First-principles data

An O atom (bonded to 1 In and 3 Zn; to 2 In and 2 Zn without the defect; 2.86 Å from the defect) at an O vacancy holding one H (charge -1; as H on metal; the missing O was bonded to 3 In and 1 Ga; nearest metals Ga at 2.0 Å, In at 2.2 Å, In at 2.3 Å, In at 2.7 Å and In at 3.0 Å) in amorphous InGaZnO4 of low density (5.53 g/cm³) was studied in HSE06 on r²SCAN geometries (remark: such values missed their lab check; a learned potential made the glass; metals trap two of the electrons, and in HSE06 such forms are almost never as stable as charge +1), where its NQCC C_Q for ¹⁷O equals 3.54 MHz.